{"formula": "LiRuC2O6", "sg": "#148", "xc": "r²SCAN", "mean atomic volume [Å³/atom]": 9.2}
{"formula": "CdTiN2", "sg": "#33", "case": "lattice parameters set to ZnTiN2 values", "xc": "r²SCAN", "remark": "doubtful: two programs disagree under PBEsol", "conduction-band effective mass [m₀]": 1.12}
{"formula": "YSc2Si4", "sg": "#71", "xc": "OFR2", "electronic DOS in a window of about ±0.2 eV centered on the Fermi energy [states/eV per atom]": 0.318}
{"formula": "HfGaB4", "sg": "#71", "xc": "MACE-MPA-0 (machine-learned potential)", "remark": "without LO-TO splitting", "top zone-centre optical mode [cm⁻¹]": 806}
{"formula": "TaVGe", "sg": "#74", "case": "uniaxial [100] strain of -2.4%", "xc": "r2SCAN+SOC", "calculated bandgap energy [eV]": 0.00}
{"formula": "CaBi2HfO6", "sg": "#187", "xc": "HSE", "strong-absorption edge at α = 10 × 10⁴ cm⁻¹ [eV]": 3.757, "reflectivity R(λ = 589 nm) [%]": 16.27, "index of refraction n for 589 nm light": 2.347, "extinction coefficient κ (λ = 589 nm)": 0.095, "index of refraction n for 193 nm light": 2.513, "extinction coefficient κ (λ = 193 nm)": 1.622}
{"formula": "TiS3", "sg": "P21/m", "case": "+1.5% shear strain between [010] and [001]", "xc": "DFT-LDA", "remark": "doubtful: the gap is so narrow that the bands may be crossed or inverted", "calculated smallest direct gap [eV]": 0.121, "expt.": "unstrained TiS3 (P21/m): band gap 1.3 eV"}
{"formula": "TlInSe", "sg": "#12", "case": "+1.5% biaxial strain parallel to (001), zero out-of-plane strain", "xc": "DFT-LDA", "electronic DOS in a window of about ±0.2 eV centered on the Fermi energy [states/eV per atom]": 0.218}
{"formula": "CdSnTe2", "sg": "P4/mmm", "xc": "DFT-LDA", "electronic DOS in a window of about ±0.2 eV centered on the Fermi energy [states/eV per atom]": 0.240, "mean carrier speed at the Fermi energy [10⁵ m/s]": 6.833, "Hill shear modulus [GPa]": 27.43, "VRH-averaged elastic modulus E [GPa]": 71.09, "c11 [GPa]": 93.24, "c12 [GPa]": 58.47}
{"formula": "MoNi3", "sg": "#166", "xc": "MACE-MPA-0 (machine-learned potential)", "Hill shear modulus [GPa]": 68.78, "VRH-averaged elastic modulus E [GPa]": 185.4, "c11 [GPa]": 304.7, "c12 [GPa]": 175.5, "c13 [GPa]": 129.4, "c33 [GPa]": 353.6}
{"formula": "Sn6Ge5Si", "sg": "#156", "xc": "r2SCAN+rVV10", "remark": "doubtful: it includes the strain energy of another functional's geometry", "enthalpy of formation [eV atom⁻¹]": 0.13}
{"formula": "Co5Pd4", "sg": "#139", "xc": "GGA-PBEsol", "remark": "doubtful: two programs disagree under PBEsol", "extinction coefficient κ (λ = 589 nm)": 4.643}